Computed values

Mg-doped, O-deficient Pca2_1 ZrO₂ with Mg on 3.12% of cation sites and O vacancies on 1.56% (charge-compensating) plus 1.56% (uncompensated) of the O sites, fully relaxed, single Zr₃₁MgO₆₂ SQS by DFT-PBEsol (remark: not checked against measurements) -> mean static permittivity (at fixed strain) 26.6, mean optical permittivity 5.65, static permittivity along the long axis a (at fixed strain) 22.4, static permittivity along b (at fixed strain) 28.3, static permittivity along the polar axis c (at fixed strain) 29.3
vacancy-compensated Tb-doped Pca2₁ Hf₀.₅Zr₀.₅O₂, Tb on 18.8% of cation sites and vacancies on 4.69% of O sites, fully relaxed, single Hf₁₃Zr₁₃Tb₆O₆₁ SQS by DFT-r2SCAN (remark: the polar phase is strongly distorted; a more distorted form of the stress-free polar phase is lower) -> mean static permittivity (at fixed strain) 25.4, static permittivity along the long axis a (at fixed strain) 21.7, static permittivity along b (at fixed strain) 24.8, static permittivity along the polar axis c (at fixed strain) 29.8
scandium and tungsten co-doped tetragonal-phase ZrO₂ (P42/nmc), at 6.25% and 3.12% of cation sites, respectively, fully relaxed, single Zr₂₉Sc₂WO₆₄ SQS by r²SCAN+rVV10 (remark: this method missed its lab check; the cell is held, and may deform if free) -> mean static permittivity (at fixed strain) 46.8, lowest principal static permittivity (at fixed strain) 20.2, middle principal static permittivity (at fixed strain) 56.9, highest principal static permittivity (at fixed strain) 63.2
polar Pca21 ZrO₂ containing 12.5 Al atoms per 100 cation sites and 3.12 compensating vacancies per 100 O sites (dopants successively filling adjacent cation sheets normal to [001]), supercell of Zr₂₈Al₄O₆₂, σij = 0 for all components by DFT (LDA) -> mean static permittivity (at fixed strain) 26.4, static permittivity along the long axis a (at fixed strain) 20.6, static permittivity along b (at fixed strain) 27.8, static permittivity along the polar axis c (at fixed strain) 30.8
cation-codoped polar orthorhombic ZrO₂ containing Zn (6.25% of cation sites) and W (6.25% of cation sites), fully relaxed, single Zr₂₈Zn₂W₂O₆₄ SQS by r²SCAN+rVV10 -> mean static permittivity (at fixed strain) 26.7, static permittivity along the long axis a (at fixed strain) 22.1, static permittivity along b (at fixed strain) 28.6, static permittivity along the polar axis c (at fixed strain) 29.3
polar orthorhombic (Pca21) Hf0.5Zr0.5O2 with La on 3.12% of the cation sites and P on 3.12% of the cation sites, stress-free, one quasi-random Hf15Zr15LaPO64 cell by DFT-HSE06 -> mean static permittivity (at fixed strain) 24.0, static permittivity along the long axis a (at fixed strain) 20.2, static permittivity along b (at fixed strain) 25.6, static permittivity along the polar axis c (at fixed strain) 26.3
polar orthorhombic (Pca21) Hf0.5Zr0.5O2 with Ti on 12.5% of the cation sites, (001) film at -2% biaxial strain, one quasi-random Hf14Zr14Ti4O64 cell by DFT (LDA) (remark: not checked against measurements) -> mean static permittivity (at fixed strain) 24.0, static permittivity normal to the film (at fixed strain) 24.7, mean optical permittivity 5.64, static permittivity along the long axis a (at fixed strain) 21.4, static permittivity along b (at fixed strain) 25.9, static permittivity along the polar axis c (at fixed strain) 24.7
baddeleyite-type HfO₂ (P21/c) containing compensating V_O on 1.56% of the O sublattice and 6.25% Y (cation basis) that fills in turn neighboring cation planes whose normal is the polar phase's b axis, supercell of Hf₃₀Y₂O₆₃, σij = 0 for all components by DFT-HSE06 -> mean static permittivity (at fixed strain) 16.9, lowest principal static permittivity (at fixed strain) 14.5, middle principal static permittivity (at fixed strain) 17.5, highest principal static permittivity (at fixed strain) 18.7
Bi/K co-doped perovskite CaTiO₃ (1 Bi_Ca + 1 K_Ca per 8 f.u.), most favorable arrangement found, cell and ions relaxed, space group Pm, pseudo-cubic axes with a ≤ b ≤ c, monodomain fixed-strain response at 0 K by DFT (LDA) (remark: the same calculation in r2SCAN+rVV10 missed its lab check; the perovskite cell's tilts and polarity may come from its cation order; functionals disagree over twofold along one direction; functionals give different space groups; the cell is polar, so this may be a frozen ferroelectric's response; r2SCAN+rVV10 overestimates undoped CaTiO3's permittivity) -> mean static permittivity 104, static permittivity along a 135, static permittivity along b 138, static permittivity along c 38.2
vacancy-compensated Tm-doped Pca2₁ Hf₀.₅Zr₀.₅O₂, Tm on 12.5% of cation sites and vacancies on 3.12% of O sites, fully relaxed, single Hf₁₄Zr₁₄Tm₄O₆₂ SQS by DFT-PBEsol -> mean static permittivity (at fixed strain) 25.7, static permittivity along the long axis a (at fixed strain) 21.5, static permittivity along b (at fixed strain) 25.8, static permittivity along the polar axis c (at fixed strain) 29.7
P21/c Hf₀.₇₅Zr₀.₂₅O₂ with 6.25% of the cations replaced by Gd, charge-balanced by O vacancies at 1.56% site concentration, fully relaxed, single Hf₂₃Zr₇Gd₂O₆₃ SQS by DFT-r2SCAN -> mean static permittivity (at fixed strain) 18.1, lowest principal static permittivity (at fixed strain) 15.4, middle principal static permittivity (at fixed strain) 18.6, highest principal static permittivity (at fixed strain) 20.2
6.25 cat.% La-doped tetragonal (P42/nmc) HfO₂ with charge-compensating vacancies on 1.56% of the oxygen sites and the dopants filling consecutive cation planes perpendicular to the c axis of the polar phase, supercell of Hf₃₀La₂O₆₃, σij = 0 for all components by DFT-HSE06 (remark: the same calculation in r2SCAN+rVV10 missed its lab check; the tetragonal cell is distorted, and is tetragonal only on average; linear only in small fields) -> mean static permittivity (at fixed strain) 30.6, lowest principal static permittivity (at fixed strain) 24.2, middle principal static permittivity (at fixed strain) 29.2, highest principal static permittivity (at fixed strain) 38.4
anatase TiO₂ supercell of 16 formula units with 1 Sc substituting for Ti and 1 Cl for O, lowest-energy ordering found, zero-stress cell, space group Pm, a and b of the ideal anatase cell chosen so that a ≤ b, single domain at 0 K under fixed strain by DFT (LDA) (remark: the same calculation in r2SCAN+rVV10 missed its lab check; the cell is polar, so this may be a frozen ferroelectric's response) -> mean static permittivity 44.4, static permittivity along a 49.5, static permittivity along b 58.2, static permittivity along c 25.5
silicon and cerium co-doped tetragonal-phase ZrO₂ (P42/nmc), at 3.12% and 3.12% of cation sites, respectively, fully relaxed, single Zr₃₀SiCeO₆₄ SQS by DFT-PBEsol (remark: the same calculation in r2SCAN+rVV10 missed its lab check) -> mean static permittivity (at fixed strain) 42.8, lowest principal static permittivity (at fixed strain) 22.9, middle principal static permittivity (at fixed strain) 51.8, highest principal static permittivity (at fixed strain) 53.7
perovskite NaTaO3, (111) film at -2% biaxial strain, space group P21/c, pseudocubic axes a ≤ b ≤ c, single domain at 0 K and fixed strain by DFT (LDA) (remark: the same calculation in r2SCAN+rVV10 missed its lab check; the soft mode is very sensitive to the pseudopotentials) -> mean static permittivity 85.1, static permittivity normal to the film 106, static permittivity along a 78.9, static permittivity along b 88.3, static permittivity along c 88.3
cation-codoped polar orthorhombic ZrO₂ containing Ge (6.25% of cation sites) and Sn (6.25% of cation sites), fully relaxed, single Zr₂₈Ge₂Sn₂O₆₄ SQS by r²SCAN+rVV10 -> mean static permittivity (at fixed strain) 29.5, static permittivity along the long axis a (at fixed strain) 19.6, static permittivity along b (at fixed strain) 30.5, static permittivity along the polar axis c (at fixed strain) 38.3
a (001) superlattice of anatase TiO2 and GeO2, 5 and 1 cation planes in turn, stress-free, space group I-4m2, the ideal anatase cell's axes a ≤ b, single domain at 0 K and fixed strain by r²SCAN+rVV10 with PBEsol's Born charges and ε∞ (remark: this method missed its lab check) -> mean static permittivity 33.6, static permittivity normal to the layers 20.1, static permittivity along a 40.4, static permittivity along b 40.4, static permittivity along c 20.1
terbium-doped tetragonal HfO₂ (space group P42/nmc) with Tb on 6.25% of its cation sites and compensating vacancies on 1.56% of its O sites, fully relaxed, single Hf₃₀Tb₂O₆₃ SQS by r²SCAN+rVV10 (remark: this method missed its lab check; functionals disagree widely) -> mean static permittivity (at fixed strain) 63.6, lowest principal static permittivity (at fixed strain) 20.4, middle principal static permittivity (at fixed strain) 72.4, highest principal static permittivity (at fixed strain) 98.1
perovskite BaTiO3 with 1 Na for Ba and 1 F for O in 8 formula units, lowest arrangement found, stress-free, space group P1, pseudocubic axes a ≤ b ≤ c, single domain at 0 K and fixed strain by DFT-PBEsol (remark: the same calculation in r2SCAN+rVV10 missed its lab check; a very soft mode makes the permittivity uncertain along one axis; functionals disagree over twofold along one direction; functionals give different space groups; the cell is polar, so this may be a frozen ferroelectric's response) -> mean static permittivity 240, static permittivity along a 640, static permittivity along b 50.2, static permittivity along c 33.5
polar orthorhombic (Pca21) Hf0.5Zr0.5O2 with Y on 6.25% of the cation sites and P on 6.25% of the cation sites, stress-free, one quasi-random Hf14Zr14Y2P2O64 cell by DFT-r2SCAN -> mean static permittivity (at fixed strain) 24.3, static permittivity along the long axis a (at fixed strain) 20.6, static permittivity along b (at fixed strain) 24.2, static permittivity along the polar axis c (at fixed strain) 28.1
Sc/H co-substituted tetragonal Hf₀.₅Zr₀.₅O₂ of space group P42/nmc, with Sc on 3.12% of cation sites and H on 1.56% of anion sites, fully relaxed, single Zr₁₆Hf₁₅ScO₆₃H SQS by DFT-PBEsol (remark: the same calculation in r2SCAN+rVV10 missed its lab check; functionals disagree widely) -> mean static permittivity (at fixed strain) 60.7, lowest principal static permittivity (at fixed strain) 19.2, middle principal static permittivity (at fixed strain) 80.8, highest principal static permittivity (at fixed strain) 82.2
tetragonal (P42/nmc) Hf0.5Zr0.5O2 with Sr on 3.12% of the cation sites, compensating vacancies on 1.56% of the O sites and uncompensated vacancies on 1.56% of the O sites, stress-free, one quasi-random Zr16Hf15SrO62 cell by DFT-HSE06 (remark: the same calculation in r2SCAN+rVV10 missed its lab check; the tetragonal cell is distorted, and is tetragonal only on average; linear only in small fields) -> mean static permittivity (at fixed strain) 35.2, lowest principal static permittivity (at fixed strain) 23.0, middle principal static permittivity (at fixed strain) 34.4, highest principal static permittivity (at fixed strain) 48.1
vacancy-compensated Y-doped Pca2₁ ZrO₂, Y on 12.5% of cation sites and vacancies on 3.12% of O sites, (001) film, -2% epitaxial strain, one Zr₂₈Y₄O₆₂ SQS supercell by DFT-r2SCAN (remark: not checked against measurements; a more distorted form of the stress-free polar phase is lower; linear only in small fields) -> mean static permittivity (at fixed strain) 27.3, static permittivity normal to the film (at fixed strain) 37.7, static permittivity along the long axis a (at fixed strain) 19.8, static permittivity along b (at fixed strain) 24.4, static permittivity along the polar axis c (at fixed strain) 37.7
monoclinic (P21/c) Hf0.5Zr0.5O2 with Se on 6.25% of the anion sites, stress-free, one quasi-random Hf16Zr16O60Se4 cell by DFT (LDA) -> mean static permittivity (at fixed strain) 21.7, lowest principal static permittivity (at fixed strain) 17.5, middle principal static permittivity (at fixed strain) 23.4, highest principal static permittivity (at fixed strain) 24.1